First-principles data

At the ωB97M-V/SMD//B3LYP-D4 level, Si–Si acid hydrolysis of SiH(SiH3)(OH)-SiH3 (silicon cluster model, aqueous, with H3O⁺) (3 further explicit waters, etchant at 1 mol/L, associative path) (remark: this method missed its lab check; probably too high, as the hydronium must stay beside the bond) shows an activation free energy at 25 °C (largest rise from the reactants or any earlier minimum) of 153.3 kJ/mol, a log₁₀(k_TST/s⁻¹) per bond (25 °C, [etchant] = 1 M) of -14.1 and a base-10 logarithm of the second-order rate constant per bond in L/(mol·s) from the Eyring equation at 25 °C and infinite dilution of -14.1.